* TaNbCo4 (F-43m), neutral Ta vacancy, 24-atom cell: PBE mean outward displacement of first-shell atoms from the defect site -0.046 angstrom, maximum change in position of a host atom 0.315 angstrom
* CuAu-I In0.5Al0.5As, neutral Al-on-In antisite defect (AlIn), 32-atom cell: PBEsol mean outward displacement of first-shell atoms from the defect site -0.136 angstrom, maximum change in position of a host atom 0.136 angstrom
* ordered Ge1.5Si1.5N4 (R3), neutral vacant Si site (VSi), 28-atom cell: PBE mean outward displacement of first-shell atoms from the defect site 0.171 angstrom, maximum change in position of a host atom 0.303 angstrom
* In3Ga2P2As3 (R3m), neutral Ga vacancy (next to 1 As and 3 P), 30-atom cell: r²SCAN mean outward displacement of first-shell atoms from the defect site -0.572 angstrom, maximum change in position of a host atom 2.128 angstrom
* MgZn (P63/mmc), neutral Mg vacancy (6-fold site), 36-atom cell: PBEsol mean outward displacement of first-shell atoms from the defect site -0.170 angstrom, maximum change in position of a host atom 0.174 angstrom
* ZrTiNbN3 (Imm2), neutral Ti vacancy, 30-atom cell: PBEsol mean outward displacement of first-shell atoms from the defect site 0.100 angstrom, maximum change in position of a host atom 0.133 angstrom
* ordered HfNCl0.5Br0.5 (R3m), neutral vacant Br site (VBr), 24-atom cell: PBE+D3(BJ) mean outward displacement of first-shell atoms from the defect site 0.003 angstrom, maximum change in position of a host atom 0.071 angstrom
* GeBiSb3Te7 (P3m1), neutral vacant Te site (VTe) (site 3 of 7), 36-atom cell: rev-vdW-DF2 mean outward displacement of first-shell atoms from the defect site -0.172 angstrom, maximum change in position of a host atom 0.179 angstrom
* TiN (I4/mmm), neutral vacant Ti site (VTi), under -1% of biaxial strain in the (001) plane, 32-atom cell: PBEsol mean outward displacement of first-shell atoms from the defect site 0.029 angstrom, maximum change in position of a host atom 0.059 angstrom
* ordered In0.5Ga0.5Se (R3m), neutral vacant Se site (VSe) (next to 3 In), under -1.6% of biaxial strain in the (0001) plane (on the ordered crystal's own axes), 28-atom cell: PBE+D3(BJ) mean outward displacement of first-shell atoms from the defect site -0.316 angstrom, maximum change in position of a host atom 0.373 angstrom
* ordered In0.5Ga0.5Se0.75Te0.25 (P3m1), neutral vacant Ga site (VGa) (site 2 of 2), under -3% of biaxial strain in the (0001) plane (on the ordered crystal's own axes), 32-atom cell: PBE+D3(BJ) mean outward displacement of first-shell atoms from the defect site -0.552 angstrom, maximum change in position of a host atom 1.171 angstrom
* AgO (P42/mmc), neutral vacant Ag site (VAg), 32-atom cell: PBE mean outward displacement of first-shell atoms from the defect site 0.241 angstrom, maximum change in position of a host atom 0.250 angstrom